First-principles data

[r²SCAN + T-matrix and Boltzmann transport] cubic C (carbon) (#227), B in an interstitial position, defect charge +1, concentration 1e20 cm⁻³, carrier-phonon scattering not included (remark: this method missed its lab check on dopants that give free carriers): mean phonon-defect scattering rate τ⁻¹ at 4 THz from the force-constant perturbation VK alone = 3.4 ns⁻¹, mean phonon-defect scattering rate τ⁻¹ at 6 THz from the force-constant perturbation VK alone = 29 ns⁻¹, mean phonon-defect scattering rate τ⁻¹ at 8 THz from the force-constant perturbation VK alone = 160 ns⁻¹, mean phonon-defect scattering rate τ⁻¹ at 12 THz from the force-constant perturbation VK alone = 250 ns⁻¹, mean phonon-defect scattering rate τ⁻¹ at 16 THz from the force-constant perturbation VK alone = 130 ns⁻¹, mean phonon-defect scattering rate τ⁻¹ at 24 THz from the force-constant perturbation VK alone = 110 ns⁻¹
[r²SCAN + T-matrix and Boltzmann transport] GaN (gallium nitride), O at the N position, defect charge +1, concentration 1e20 cm⁻³, carrier-phonon scattering not included (remark: this method missed its lab check on dopants that give free carriers; the defect's scattering is probably a little low): mean phonon-defect scattering rate τ⁻¹ at 1 THz from the force-constant perturbation VK alone = 0.0048 ns⁻¹, mean phonon-defect scattering rate τ⁻¹ at 1.5 THz from the force-constant perturbation VK alone = 0.028 ns⁻¹, mean phonon-defect scattering rate τ⁻¹ at 2 THz from the force-constant perturbation VK alone = 0.10 ns⁻¹, mean phonon-defect scattering rate τ⁻¹ at 3 THz from the force-constant perturbation VK alone = 0.82 ns⁻¹, mean phonon-defect scattering rate τ⁻¹ at 4 THz from the force-constant perturbation VK alone = 7.4 ns⁻¹, mean phonon-defect scattering rate τ⁻¹ at 6 THz from the force-constant perturbation VK alone = 17 ns⁻¹
[PBEsol (partly with r²SCAN force constants) + T-matrix and Boltzmann transport] 4H-silicon carbide, O in an interstitial position, 4H, q = -2, without phonon-carrier scattering, n_def = 1×10²⁰ cm⁻³ (remark: the same calculation in r2SCAN missed its lab check on dopants that give free carriers; the defect's scattering is probably a little low): mean phonon-defect scattering rate τ⁻¹ at 2 THz from the force-constant perturbation VK alone = 0.23 ns⁻¹, mean phonon-defect scattering rate τ⁻¹ at 3 THz from the force-constant perturbation VK alone = 1.1 ns⁻¹, mean phonon-defect scattering rate τ⁻¹ at 4 THz from the force-constant perturbation VK alone = 3.4 ns⁻¹, mean phonon-defect scattering rate τ⁻¹ at 6 THz from the force-constant perturbation VK alone = 16 ns⁻¹, mean phonon-defect scattering rate τ⁻¹ at 8 THz from the force-constant perturbation VK alone = 64 ns⁻¹, mean phonon-defect scattering rate τ⁻¹ at 12 THz from the force-constant perturbation VK alone = 48 ns⁻¹
[PBEsol (partly with r²SCAN force constants) + T-matrix and Boltzmann transport] zinc-blende Ge₀.₅Si₀.₅, Ni at the Ge position, ordered structure, neutral charge state, defect concentration 1×10²⁰ cm⁻³ (remark: the same calculation in r2SCAN missed its lab check; rough, as its electronic state depends on the k-points; the real, disordered material conducts heat much less well; the force constants are rough): mean phonon-defect scattering rate τ⁻¹ at 0.5 THz from the force-constant perturbation VK alone = 0.68 ns⁻¹, mean phonon-defect scattering rate τ⁻¹ at 1 THz from the force-constant perturbation VK alone = 39 ns⁻¹, mean phonon-defect scattering rate τ⁻¹ at 1.5 THz from the force-constant perturbation VK alone = 280 ns⁻¹, mean phonon-defect scattering rate τ⁻¹ at 2 THz from the force-constant perturbation VK alone = 61 ns⁻¹, mean phonon-defect scattering rate τ⁻¹ at 3 THz from the force-constant perturbation VK alone = 100 ns⁻¹, mean phonon-defect scattering rate τ⁻¹ at 4 THz from the force-constant perturbation VK alone = 74 ns⁻¹
[PBEsol (partly with r²SCAN force constants) + T-matrix and Boltzmann transport] wurtzite AlN (P63mc), P on N's site, charge +1, 1 unpaired electron, no free-carrier scattering, 1e20 defects/cm³ (remark: the same calculation in r2SCAN missed its lab check on dopants that give free carriers; the defect's scattering is probably a little low; leaves out scattering by the defect's spin or reorientation; sensitive to a small gap between the defect's levels): mean phonon-defect scattering rate τ⁻¹ at 2 THz from the force-constant perturbation VK alone = 8.6 ns⁻¹, mean phonon-defect scattering rate τ⁻¹ at 3 THz from the force-constant perturbation VK alone = 68 ns⁻¹, mean phonon-defect scattering rate τ⁻¹ at 4 THz from the force-constant perturbation VK alone = 220 ns⁻¹, mean phonon-defect scattering rate τ⁻¹ at 6 THz from the force-constant perturbation VK alone = 200 ns⁻¹, mean phonon-defect scattering rate τ⁻¹ at 8 THz from the force-constant perturbation VK alone = 160 ns⁻¹, mean phonon-defect scattering rate τ⁻¹ at 12 THz from the force-constant perturbation VK alone = 100 ns⁻¹
[r²SCAN + T-matrix and Boltzmann transport] MgO (magnesium oxide), Ge at the Mg position, defect charge +2, concentration 1e20 cm⁻³, carrier-phonon scattering not included (remark: this method missed its lab check on dopants that give free carriers; the defect's scattering is probably a little low): mean phonon-defect scattering rate τ⁻¹ at 2 THz from the force-constant perturbation VK alone = 0.16 ns⁻¹, mean phonon-defect scattering rate τ⁻¹ at 3 THz from the force-constant perturbation VK alone = 0.72 ns⁻¹, mean phonon-defect scattering rate τ⁻¹ at 4 THz from the force-constant perturbation VK alone = 2.0 ns⁻¹, mean phonon-defect scattering rate τ⁻¹ at 6 THz from the force-constant perturbation VK alone = 31 ns⁻¹, mean phonon-defect scattering rate τ⁻¹ at 8 THz from the force-constant perturbation VK alone = 90 ns⁻¹, mean phonon-defect scattering rate τ⁻¹ at 12 THz from the force-constant perturbation VK alone = 140 ns⁻¹
[HSE06 (partly with r²SCAN force constants) + T-matrix and Boltzmann transport] InP (indium phosphide), I at the P position, defect charge +2, concentration 1e20 cm⁻³, carrier-phonon scattering not included (remark: the same calculation in r2SCAN missed its lab check on dopants that give free carriers; the defect's scattering is probably a little low): mean phonon-defect scattering rate τ⁻¹ at 0.5 THz from the force-constant perturbation VK alone = 0.067 ns⁻¹, mean phonon-defect scattering rate τ⁻¹ at 1 THz from the force-constant perturbation VK alone = 2.0 ns⁻¹, mean phonon-defect scattering rate τ⁻¹ at 1.5 THz from the force-constant perturbation VK alone = 43 ns⁻¹, mean phonon-defect scattering rate τ⁻¹ at 2 THz from the force-constant perturbation VK alone = 65 ns⁻¹, mean phonon-defect scattering rate τ⁻¹ at 3 THz from the force-constant perturbation VK alone = 35 ns⁻¹
[r²SCAN + T-matrix and Boltzmann transport] α-gallium(III) oxide (#167), C at the Ga position, q = +1, C relaxed off-site, no electron–phonon scattering, defect density 1e20 cm⁻³ (remark: this method missed its lab check on dopants that give free carriers; the defect's scattering is probably a little low): mean phonon-defect scattering rate τ⁻¹ at 1.5 THz from the force-constant perturbation VK alone = 5.3 ns⁻¹, mean phonon-defect scattering rate τ⁻¹ at 2 THz from the force-constant perturbation VK alone = 17 ns⁻¹, mean phonon-defect scattering rate τ⁻¹ at 3 THz from the force-constant perturbation VK alone = 100 ns⁻¹, mean phonon-defect scattering rate τ⁻¹ at 4 THz from the force-constant perturbation VK alone = 150 ns⁻¹, mean phonon-defect scattering rate τ⁻¹ at 6 THz from the force-constant perturbation VK alone = 150 ns⁻¹, mean phonon-defect scattering rate τ⁻¹ at 8 THz from the force-constant perturbation VK alone = 180 ns⁻¹
[PBEsol (partly with r²SCAN force constants) + T-matrix and Boltzmann transport] AlAs (aluminum arsenide), O in an interstitial position, defect charge -2, concentration 1e20 cm⁻³, carrier-phonon scattering not included (remark: the same calculation in r2SCAN missed its lab check on dopants that give free carriers; the defect's scattering is probably a little low): mean phonon-defect scattering rate τ⁻¹ at 0.5 THz from the force-constant perturbation VK alone = 0.051 ns⁻¹, mean phonon-defect scattering rate τ⁻¹ at 1 THz from the force-constant perturbation VK alone = 0.94 ns⁻¹, mean phonon-defect scattering rate τ⁻¹ at 1.5 THz from the force-constant perturbation VK alone = 5.5 ns⁻¹, mean phonon-defect scattering rate τ⁻¹ at 2 THz from the force-constant perturbation VK alone = 34 ns⁻¹, mean phonon-defect scattering rate τ⁻¹ at 3 THz from the force-constant perturbation VK alone = 120 ns⁻¹, mean phonon-defect scattering rate τ⁻¹ at 4 THz from the force-constant perturbation VK alone = 150 ns⁻¹
[r²SCAN + T-matrix and Boltzmann transport] rhombohedral ZnInGaO₄ (indium gallium zinc oxide) (#160), Ge at the In position, ordered model, q = +1, n_def = 1×10²⁰ cm⁻³, without phonon-carrier scattering (remark: this method missed its lab check on dopants that give free carriers; the defect's scattering is probably a little low; the real, disordered material conducts heat much less well): mean phonon-defect scattering rate τ⁻¹ at 0.5 THz from the force-constant perturbation VK alone = 0.0055 ns⁻¹, mean phonon-defect scattering rate τ⁻¹ at 1 THz from the force-constant perturbation VK alone = 0.076 ns⁻¹, mean phonon-defect scattering rate τ⁻¹ at 1.5 THz from the force-constant perturbation VK alone = 0.36 ns⁻¹, mean phonon-defect scattering rate τ⁻¹ at 2 THz from the force-constant perturbation VK alone = 1.1 ns⁻¹, mean phonon-defect scattering rate τ⁻¹ at 3 THz from the force-constant perturbation VK alone = 33 ns⁻¹, mean phonon-defect scattering rate τ⁻¹ at 4 THz from the force-constant perturbation VK alone = 33 ns⁻¹
[r²SCAN + T-matrix and Boltzmann transport] cubic boron arsenide, F at the As position, charge q = 0, with off-site relaxation of F, n_def = 1×10²⁰ cm⁻³ (remark: this method missed its lab check): mean phonon-defect scattering rate τ⁻¹ at 1.5 THz from the force-constant perturbation VK alone = 2.7 ns⁻¹, mean phonon-defect scattering rate τ⁻¹ at 2 THz from the force-constant perturbation VK alone = 260 ns⁻¹, mean phonon-defect scattering rate τ⁻¹ at 3 THz from the force-constant perturbation VK alone = 41 ns⁻¹, mean phonon-defect scattering rate τ⁻¹ at 4 THz from the force-constant perturbation VK alone = 97 ns⁻¹, mean phonon-defect scattering rate τ⁻¹ at 6 THz from the force-constant perturbation VK alone = 81 ns⁻¹, mean phonon-defect scattering rate τ⁻¹ at 8 THz from the force-constant perturbation VK alone = 83 ns⁻¹
[PBEsol (partly with r²SCAN force constants) + T-matrix and Boltzmann transport] Si (silicon), Au in an interstitial position, defect charge +1, concentration 1e20 cm⁻³, carrier-phonon scattering not included (remark: the same calculation in r2SCAN missed its lab check on dopants that give free carriers; from a small supercell, whose images affect the defect strongly; rough, as an atom is too loosely held to be harmonic): mean phonon-defect scattering rate τ⁻¹ at 1 THz from the force-constant perturbation VK alone = 0.060 ns⁻¹, mean phonon-defect scattering rate τ⁻¹ at 1.5 THz from the force-constant perturbation VK alone = 0.36 ns⁻¹, mean phonon-defect scattering rate τ⁻¹ at 2 THz from the force-constant perturbation VK alone = 2.0 ns⁻¹, mean phonon-defect scattering rate τ⁻¹ at 3 THz from the force-constant perturbation VK alone = 85 ns⁻¹, mean phonon-defect scattering rate τ⁻¹ at 4 THz from the force-constant perturbation VK alone = 120 ns⁻¹, mean phonon-defect scattering rate τ⁻¹ at 6 THz from the force-constant perturbation VK alone = 160 ns⁻¹